First-principles data

rhombohedral MgCr3VS8 (R3m); HSE06; largest atom-resolved magnetic moment 2.80 Bohr magnetons; magnetic polarization J 0.43 T; FM stabilisation energy against the most favourable competing order 10 meV per magnetic atom